Calculated properties

With PBE0, we obtain for EuAl35ON35 (P3m1) a volume of 10.6 Å3/atom.